Calculated properties

O incorporated on the N sublattice (ON) in wurtzite AlN (P6₃mc, no. 186) (charge state +1, free-carrier scattering neglected, defect concentration 1 × 10²⁰ cm⁻³, directionally averaged) was studied in HSE06 (partly with r2SCAN force constants) + T-matrix and Boltzmann transport (remark: the same calculation in r2SCAN missed its lab check on dopants that give free carriers; the defect's scattering is probably a little low), where its lattice thermal conductivity at room temperature with a boundary scattering length of 20 nm equals 33.9 W/(m·K), its lattice thermal conductivity at room temperature with a boundary scattering length of 100 nm equals 88.1 W/(m·K) and its lattice thermal conductivity at room temperature with a boundary scattering length of 1000 nm equals 188 W/(m·K). A substitutional Ti atom (TiC) in cubic diamond (C) (with 1 × 10²⁰ cm⁻³ of charge-neutral defects) was studied in PBEsol (partly with r2SCAN force constants) + T-matrix and Boltzmann transport (remark: the same calculation in r2SCAN missed its lab check; from a small supercell, whose images affect the defect strongly), where its lattice thermal conductivity κL at room temperature in the mass-only approximation for defect scattering equals 739 W/(m·K) and its κL (300 K, defect IFC perturbation only) equals 817 W/(m·K). Zr incorporated on the Ge sublattice (ZrGe) in zinc-blende GeSi (modeled as ordered, 1 x 10^20 uncharged defects per cm^3, with off-centering of the zirconium atom) was studied in PBEsol (partly with r2SCAN force constants) + T-matrix and Boltzmann transport (remark: the same calculation in r2SCAN missed its lab check; from a small supercell, whose images affect the defect strongly; the real, disordered material conducts heat much less well), where its lattice thermal conductivity κL at room temperature in the mass-only approximation for defect scattering equals 99.4 W/(m·K) and its κL (300 K, defect IFC perturbation only) equals 39.7 W/(m·K). S incorporated on the O sublattice (SO) in sapphire (Al₂O₃) (isotropic average, with 1e20 neutral defects per cm³) was studied in PBEsol (partly with r2SCAN force constants) + T-matrix and Boltzmann transport (remark: the same calculation in r2SCAN missed its lab check), where its lattice thermal conductivity at room temperature with a boundary scattering length of 20 nm equals 10.9 W/(m·K), its lattice thermal conductivity at room temperature with a boundary scattering length of 100 nm equals 17.7 W/(m·K) and its lattice thermal conductivity at room temperature with a boundary scattering length of 1000 nm equals 26.2 W/(m·K). Within HSE06 (partly with r2SCAN force constants) + T-matrix and Boltzmann transport, P on O's site in ZnInGaO4 (R3m) (ordered model, (3 Ga + 1 Zn)-coordinated O site, charge +1, P relaxed off the site, no free-carrier scattering, 1e20 defects/cm³, averaged over directions) (remark: the same calculation in r2SCAN missed its lab check on dopants that give free carriers; the defect's scattering is probably a little low; the real, disordered material conducts heat much less well) is found to have a κL (300 K, defect IFC perturbation only) of 18.7 W/(m·K). Within r2SCAN + T-matrix and Boltzmann transport, O at an interstitial site (Oᵢ) in 4H-SiC (P6₃mc, no. 186) (4H, charge q = 0, n_def = 1 × 10²⁰ cm⁻³) (remark: this method missed its lab check; rough, as an atom is too loosely held to be harmonic; its structure depends on the supercell's size) is found to have a phonon thermal conductivity normal to the c-axis at room temperature of 285 W/(m·K) and a lattice thermal conductivity along the c axis at room temperature of 241 W/(m·K). Within r2SCAN + T-matrix and Boltzmann transport, B at an interstitial site (Bᵢ) in β-Si₃N₄ (1E20 defects/cc, defect charge +1, free-carrier scattering off) (remark: this method missed its lab check on dopants that give free carriers; the defect's scattering is probably a little low; this method makes the pure crystal's conductivity far too high) is found to have a phonon thermal conductivity normal to the c-axis at room temperature of 81.2 W/(m·K) and a lattice thermal conductivity along the c axis at room temperature of 166 W/(m·K). Cr incorporated on the Ga sublattice (CrGa) in β-Ga₂O₃ (C2/m, no. 12) (octahedral Ga site, neutral, 3 unpaired electrons, averaged over directions) was studied in PBEsol (partly with r2SCAN force constants) + T-matrix and Boltzmann transport (remark: the same calculation in r2SCAN missed its lab check; leaves out scattering by the defect's spin or reorientation), where its lattice heat conductivity for 1 × 10¹⁷ defects per cubic centimetre at room temperature equals 17.0 W/(m·K), its phonon thermal conductivity at room temperature and a defect density of 1 × 10¹⁸ cm⁻³ equals 17.0 W/(m·K), its lattice thermal conductivity at room temperature for a defect concentration of 1 × 10¹⁹ cm⁻³ equals 16.9 W/(m·K), its kph (300 K, defect conc. 1e20 cm⁻³) equals 16.5 W/(m·K) and its lattice thermal conductivity at room temperature for a defect concentration of 1 × 10²¹ cm⁻³ equals 14.1 W/(m·K). H on As's site in zinc-blende GaAs (F-43m) (charge -2, H relaxed off the site, like an interstitial beside a vacancy, no free-carrier scattering, 1e20 defects/cm³) was studied in r2SCAN + T-matrix and Boltzmann transport (remark: this method missed its lab check on dopants that give free carriers; may not be converged in the phonon mesh; rough, as an atom is too loosely held to be harmonic), where its lattice thermal conductivity κL at room temperature in the mass-only approximation for defect scattering equals 34.8 W/(m·K). Si incorporated on the P sublattice (SiP) in zinc-blende AlP (1E20 defects/cc, defect charge -1, free-carrier scattering off) was studied in PBEsol (partly with r2SCAN force constants) + T-matrix and Boltzmann transport (remark: the same calculation in r2SCAN missed its lab check on dopants that give free carriers; the change in the bonds probably reaches beyond the atoms calculated), where its lattice thermal conductivity κL at room temperature in the mass-only approximation for defect scattering equals 82.4 W/(m·K). A vacancy on the Zn sublattice of wurtzite ZnO (charge state -2, free-carrier scattering neglected, directionally averaged) was studied in HSE06 (partly with r2SCAN force constants) + T-matrix and Boltzmann transport (remark: the same calculation in r2SCAN missed its lab check on dopants that give free carriers; the defect's scattering is probably a little low; a lower structure may have been missed; this charge state may not be the stable one; rough, as an atom is too loosely held to be harmonic), where its lattice heat conductivity for 1 × 10¹⁷ defects per cubic centimetre at room temperature equals 54.0 W/(m·K), its phonon thermal conductivity at room temperature and a defect density of 1 × 10¹⁸ cm⁻³ equals 53.1 W/(m·K), its lattice thermal conductivity at room temperature for a defect concentration of 1 × 10¹⁹ cm⁻³ equals 46.3 W/(m·K), its kph (300 K, defect conc. 1e20 cm⁻³) equals 25.9 W/(m·K) and its lattice thermal conductivity at room temperature for a defect concentration of 1 × 10²¹ cm⁻³ equals 8.62 W/(m·K). Within PBEsol (partly with r2SCAN force constants) + T-matrix and Boltzmann transport, Cd on Ge's site in diamond-cubic Ge (Fd-3m) (charge -2, no free-carrier scattering) (remark: the same calculation in r2SCAN missed its lab check on dopants that give free carriers; the host's gap nearly or wholly closes in this functional; sensitive to a small gap between the defect's levels) is found to have a lattice heat conductivity for 1 × 10¹⁷ defects per cubic centimetre at room temperature of 49.8 W/(m·K), a phonon thermal conductivity at room temperature and a defect density of 1 × 10¹⁸ cm⁻³ of 49.0 W/(m·K), a lattice thermal conductivity at room temperature for a defect concentration of 1 × 10¹⁹ cm⁻³ of 44.0 W/(m·K), a kph (300 K, defect conc. 1e20 cm⁻³) of 30.3 W/(m·K) and a lattice thermal conductivity at room temperature for a defect concentration of 1 × 10²¹ cm⁻³ of 14.1 W/(m·K).